Simulation summary

a (100) superlattice of anatase TiO2 and SnO2, 2 and 2 cation planes in turn, stress-free, space group Pmna, the ideal anatase cell's axes; LDA (remark: the same calculation in r2SCAN+rVV10 missed its lab check); soft-mode frequency along a: 250 cm-1; soft-mode frequency along b: 86 cm-1; soft-mode frequency along c: 303 cm-1; soft-mode share of the ionic permittivity along a: 0.44; soft-mode share of the ionic permittivity along b: 0.21; soft-mode share of the ionic permittivity along c: 0.50
reaction Ni(Cp)* + H* → Ni* + CpH* on Al-terminated Ni2Al3(10-11); harmonic transition-state theory on r²SCAN+rVV10//rev-vdW-DF2 (remark: the same calculation in rev-vdW-DF2 missed its lab check on barriers; the saddle is only one stage's, and another may be higher; DFT didn't follow the whole path); log10 of the forward rate constant in s⁻¹ (200 °C, per site at unit coverages): -18.7; log10 of the forward rate constant in s⁻¹ (300 °C, per site at unit coverages): -13.6; log10 of the forward rate constant in s⁻¹ (400 °C, per site at unit coverages): -10.0; log10 of the backward rate constant in s⁻¹ (300 °C, per site at unit coverages): -1.1
Hf-site Ta near the a-HfO2/a-SiO2 interface, 0.1 Å into the amorphous HfO2 from interface 2, at a site bonded to 7 O, Fermi level at the VBM of amorphous HfO2, against bcc Ta and hcp Hf; HISS (remark: one site in one model; includes a wider rearrangement of the stack; not converged with the cell's size; a hybrid's energy for a metal is a doubtful reference; not checked against measurements); formation energy (charge -2): 13.36 eV; formation energy (charge -3): 18.58 eV; formation energy (charge -4): 25.05 eV
C-type yttrium oxide, tin dopant on an yttrium site (Sn_Y), charge -2, spin 1/2, on the Y site with 6 O at a mean 2.28 Å, about C3 symmetry, nucleus: Y with 6 O at 2.25 to 2.32 Å, 5.9 Å from the atom with the most spin, mean of 3 alike; r²SCAN on HSE06 geometries (remark: this charge is never the stable one; the isotropic part lacks core polarization); isotropic ⁸⁹Y hyperfine coupling a: -0.72 MHz; axial ⁸⁹Y hyperfine coupling b (A∥ = a + 2b): -0.10 MHz
α-cristobalite SiO2(101) surface with 4.9 single silanol groups per nm², C atom (in C5CrO5; bonded to O and Cr; C-O 1.15 Å, C-Cr 1.83 Å) of the adsorbed product of the step Cr(CO)6 → Cr(CO)5* + CO, θ = 0.61 nm⁻²; r²SCAN on r²SCAN+rVV10 geometries (remark: the product may have lower forms; less sure, as electrons probably drifted into a level that the hole pulls down); Bader charge of C (with the core hole, counting its charge): 0.30 e; adsorbate's gain of Bader electrons with the core hole (which overstates the charge transfer): 0.09
amorphous In-Zn-O with In:Zn = 1:2, O atom (bonded to 1 In and 3 Zn; 3.08 Å from the defect) at an O vacancy holding one H (charge -1; as H on metal; the missing O was bonded to 3 In and 1 Zn; nearest metals In at 2.2 Å, In at 2.2 Å, Zn at 2.3 Å, In at 2.3 Å and In at 3.1 Å); LAK on r²SCAN geometries (remark: such values missed their lab check; a learned potential made the glass; it may ionize in a larger cell; metals trap two of the electrons, and in HSE06 such forms are almost never as stable as charge +1); quadrupole coupling C_Q of ¹⁷O: -2.25 MHz
OH-terminated α-Al2O3(0001) with 15.3 bridging OH nm⁻², gain peak (mostly the O-H stretch of weakly hydrogen-bonded OH bonded to two Al) in the infrared difference spectrum (after less before, reacting groups only, field normal to the surface, 20 cm-1 line width) of the step O-H* + SiPh(OMe)3 → O-SiPh(OMe)2* + MeOH, cell area 1.4 nm²; r²SCAN+rVV10 (remark: not checked against measurements; the product may have lower forms); infrared intensity gained (per cell, as that of one line of the same height): 110 km/mol
c-indium oxide, zinc-molybdenum pair (Zn_In–Mo_In), minimum-energy configuration at every charge state; HSE06 (remark: not checked against measurements); relaxation volume (charge +1, Fermi level at the valence band top): -5.8 Å³; relaxation volume (charge +1, Fermi level at the conduction band bottom): 0.2 Å³
hafnium diboride [No. 191], vacancy-mediated migration of zirconium, replacing hafnium, with a hafnium-site vacancy as its partner; optB86b-vdW on r²SCAN geometries (remark: not checked against measurements; activation energies built on it missed their lab check); migration barrier (within the (001) plane): 6.52 eV; upper bound on the migration barrier (in all three dimensions): 9.07 eV; top of the highest hop in which the guest moves (above the lowest guest-vacancy pair): 6.46 eV
hexagonal La2O3 [P-3m1], Al on La's site next to Zr on La's site, in its lowest form at each charge; DD-r²SCAN (remark: not checked against measurements); lowest principal value of the elastic dipole (positive if it expands the crystal) (charge -1, Fermi level at the valence band top): -15.6 eV; middle principal value of the elastic dipole (positive if it expands the crystal) (charge -1, Fermi level at the valence band top): -8.9 eV; highest principal value of the elastic dipole (positive if it expands the crystal) (charge -1, Fermi level at the valence band top): -1.7 eV
amorphous In-Zn-O with In:Zn = 1:1, O atom (bonded to 3 In and 1 Zn; 2.93 Å from the defect) at an O vacancy (charge +2; the missing O was bonded to 2 In and 2 Zn; nearest metals Zn at 2.1 Å, In at 2.3 Å, Zn at 2.5 Å, In at 3.0 Å and In at 3.6 Å); HSE06 on r²SCAN geometries (remark: such values missed their lab check; a learned potential made the glass; includes a lasting rearrangement of the glass); quadrupole coupling C_Q of ¹⁷O: -3.48 MHz
rutile germanium dioxide, silicon-arsenic pair (Si_Ge–As_Ge), charge 0, spin 1/2, about C2v symmetry, nucleus: Si with 6 O at 1.78 to 1.86 Å, part of the defect, 2.86 Å from the atom with the most spin; PBEsol on HSE06 geometries (remark: this charge is never the stable one); net spin on the atom (in its Voronoi cell): 0.007 electrons